formula & space group & system & method & remark & result & experimental value \\
\hline
V3WCN2 & Imm2 & -2.4% biaxial strain in the (010) plane & PET-OMAD-S (machine-learned potential) & - & atomic volume 9 A^3/atom & - \\
Pb3Zn5S6Te2 & #156 & - & PET-OMAD-S (machine-learned potential) & without LO-TO splitting & highest Γ-point phonon frequency 323 cm-1 & - \\
AgCd2InSe4 & #121 & - & GW (G0W0 from PBE) & - & computed Eg (direct) 0.826 eV & - \\
Pt4In3Sn & #139 & - & DFT-HSE06 & - & D(E) averaged from about 0.2 eV below to about 0.2 eV above EF 0.249 states/eV per atom & - \\
Nb2MoS2Se4 & #156 & - & GFN1-xTB (tight binding) & doubtful: it relaxed to a cell whose proportions differ from the given one's by over 8% & atomic volume 18 A^3/atom & - \\
Zr2Fe2GeSb & #122 & without spin polarization & v2-sregTM & - & D(E) averaged from about 0.4 eV below to about 0.4 eV above EF 1.504 states/eV per atom & - \\
Zr4S5Se2Te & #156 & at 6 gigapascals & rMGGAC & doubtful: the average over energy may be far from the value at the Fermi level itself, and can even change the other way & D(E) averaged from about 0.4 eV below to about 0.4 eV above EF 0.341 states/eV per atom & - \\
W3ZrS6Te2 & Imm2 & -2% uniaxial strain along [001] & r²SCAN+D3(BJ) & - & atomic volume 21 A^3/atom & - \\
BaIrCu2 & #166 & - & DFT (LDA) & - & D(E) averaged from about 0.2 eV below to about 0.2 eV above EF 0.544 states/eV per atom; average electron speed at the Fermi level 4.121 10⁵ m/s & - \\
HfZr3Mo2Si4 & #38 & biaxially strained by -2% in the (001) plane & DFT-PBEsol & doubtful: the average over energy may be far from the value at the Fermi level itself, and can even change the other way & D(E) averaged from about 0.2 eV below to about 0.2 eV above EF 0.335 states/eV per atom & - \\
NbRu2Zn & #225 & - & DFT-r2SCAN & - & atomic volume 15 A^3/atom & - \\
ZrMoSe2Te2 & #164 & - & rev-vdW-DF2 & - & enthalpy of formation -0.6 eV per atom & - \\
C9H3BCl4F2N2 & #2 & at 1.5 gigapascals & r²SCAN+D4 & - & average electron effective mass 2.44 m_e & - \\
bromoform (CHBr3) & P63 & at 3 GPa & HSE06+D3 & - & unit-cell edge length a 6.033 Å; unit cell dimension c 6.518 Å; mass per unit volume 4.085 g/cc; mean NN distance 1.579 Å; shortest bond length from H to its first coordination sphere 1.083 Å; d_max from H to its first coordination shell 1.083 Å & - \\
VSi & #198 & - & PET-OMat-S (machine-learned potential) & - & enthalpy of formation -0.4 eV per atom & - \\
Mg2Al & #15 & - & LDA (VWN) & - & computed band gap 0.0 eV & - \\
FeCu2Ga3 & #123 & - & PET-OMat-S (machine-learned potential) & - & lowest zone-center optical phonon frequency (negative if imaginary) 80.90 cm-1 & - \\
AuAsSe & #11 & - & DFT-PBEsol & - & enthalpy of formation 0.0 eV per atom & - \\
BeCu2GeTe4 & #82 & - & PET-OMAD-S+D3(BJ) (machine-learned potential) & - & c44 37.69 GPa; Hill-averaged Poisson ratio 0.311; aggregate compressional wave velocity VP 4.017 km/s; transverse wave speed cT in a polycrystalline solid 2.105 km/s; elastic-constant Debye temperature TD 242.2 K & - \\
SrTiO3 & #87 & - & DFT-r2SCAN & - & mass per unit volume 4.312 g/cc; mean NN distance 1.943 Å; unit-cell edge length a 12.30 Å; unit cell dimension c 3.738 Å; mean distance d_avg of the 5 nearest atoms from the Sr site 2.500 Å & SrTiO3 (isometric, Pm-3m): density 5.13 g/cm³ (single crystal) \\
Rb2TeO2F4 & I4/m & - & GW (G0W0 from r²SCAN) & - & computed band gap 7.5 eV & - \\
IrRh5Al8 & #10 & biaxially strained by -0.75% in the (001) plane & DFT-r2SCAN & - & D(E) averaged from about 0.4 eV below to about 0.4 eV above EF 0.399 states/eV per atom; strain energy Es 1.672 meV/atom; average of the two in-plane principal stresses (tension taken as positive) -2.379 GPa & - \\
PbGe2Se2Te & #156 & - & DFT-HSE06 & doubtful: it includes the strain energy of another functional's geometry & enthalpy of formation -0.2 eV per atom & - \\
ScZn3AlO6 & R3m & at 1.5 GPa & DFT-r2SCAN & - & unit-cell edge length a 3.212 Å; unit cell dimension c 41.11 Å; mass per unit volume 4.936 g/cc; mean NN distance 1.940 Å; shortest bond length from Al to its first coordination sphere 1.855 Å; d_max from Al to its first coordination shell 1.883 Å & - \\